How well do first-principles methods describe SrEr2Se4 (Pnma)?

Density. Calculations give 6.53 g/cm³ with r²SCAN+rVV10. In the lab it is 6.44 g/cm³ (CaFe2O4 type, X-ray density).